Computed values

We ran HSEsol on cubic Co-Cu-Sn compound CoCu4Sn (No. 216) (remark: not the ground state) and found that its atomic volume is 13.4 Å^3/atom.
We ran HSE06 on tetragonal NaYF4 (sodium yttrium fluoride) (No. 123) and found that its calculated energy band gap is 9.16 eV.